Q: What does DFT-PBE give for a two-dimensional (2D) nanosheet of As4S3Se3?
A: The mixing energy relative to isostructural As2S3 and As2Se3 sheets is 2.064 meV atom⁻¹.